First-principles data

Calculations on AlTa3C2 MAX phase (uniaxial strain ε = +0.5% along [1-100]) with DFT (PBEsol) (remark: without LO-TO splitting) yield a maximum zone-center phonon frequency (no LO-TO splitting) of 706 cm-1.
With GW (G0W0@r2SCAN), we obtain for AlB2N3 (P3m1) (biaxially strained by +1% in the (11-20) plane) a theoretical bandgap of 4.69 eV.
Calculations on KRbGa2Te4 (I422) with hybrid DFT (HSE06) yield an ω_max(Γ) of the simulation cell of 229.4 cm-1, an energy of mixing ΔE_mix (reference states: RbGaTe2 and KGaTe2, both in space group I4/mcm) of 2.143 meV atom⁻¹ and a harmonic average of the effective mass of holes over crystal directions of 0.615 m_e.
With DFT (r2SCAN), we obtain for TiScN (P-6m2) an average volume per atom of 13.9 Å³ per atom.
In experiments on PtS (P42/mmc), the optical gap is 0.8 eV (tetragonal, B17, polycrystal). With TPSS, we obtain for cooperite (platinum monosulfide) a theoretical bandgap of 0.62 eV.
Calculations on SnPdZr (P6_3mc) with AM05 yield a theoretical bandgap of 0.00 eV.
With DFT (PBEsol), we obtain for Sc3Sb2S (P-3m1) an elastic modulus C33 of 127.8 GPa, an elastic modulus C44 of 68.10 GPa, an intraband plasma frequency ωp (isotropic average) of 3.295 eV, a basal-plane Drude plasma energy ħω_p of 3.714 eV, a free-carrier plasma energy in the c direction of 2.230 eV and a ρ0λ averaged over transport directions of 23.49 10⁻¹⁶ Ω m².
Calculations on B2NP (P-4m2) with PBEsol+D4 yield a harmonic average of the effective mass of holes over crystal directions of 0.294 m_e, a Hill shear modulus of 215.4 GPa, a Hill Young's modulus EH of 499.3 GPa, an elastic modulus C11 of 535.8 GPa and an elastic modulus C12 of 56.07 GPa.
Calculations on TlAsF4 (C2) with rev-vdW-DF2 yield a theoretical bandgap of 4.43 eV.
With DFT (r2SCAN), we obtain for AlTlCaS4 (Cmcm) a calculated density of 3.852 g cm⁻³, an average nearest-neighbour interatomic distance of 2.372 Å, a unit-cell parameter a of 7.529 Å, a unit cell dimension b of 11.70 Å, a unit cell dimension c of 7.825 Å and a ⟨d⟩ from the Tl site to its 4 NNs of 2.562 Å.
When CuAlS2 (I-42d) is measured, the density is 3.47 g/cm³ (chalcopyrite) and a = 5.323, c = 10.44 Å (chalcopyrite, 298 K). With hybrid DFT (HSE06), we obtain for chalcopyrite copper aluminum sulfide (I-42d) a calculated density of 3.437 g cm⁻³, an average nearest-neighbour interatomic distance of 2.280 Å, a unit-cell parameter a of 5.341 Å, a unit cell dimension c of 10.48 Å and a mean S–neighbor distance (4 nearest neighbors) of 2.298 Å.
With hybrid DFT (HSE06), we obtain for CoZn2MnSe4 (P-42m) (uniaxial strain ∥ [001]: +1.5%, transverse dimensions constant) a lowest zone-center optical phonon frequency (negative if imaginary) of 65.13 cm-1.
With optB86b-vdW+U, we obtain for IrYSi3 (I4mm) an average volume per atom of 17.1 Å³ per atom.
Calculations on Pb4ZnSSe4 (Imm2) with TASK yield an effective mass of electrons of 0.26 m_e.
With PET-MAD-S 1.6 (machine-learned potential), we obtain for LaRbSTe (R3m) an average volume per atom of 35.4 Å³ per atom.
Calculations on InAsO4 (indium(III) arsenate) (I-4) with DFT (PBEsol) yield a theoretical bandgap of 2.80 eV.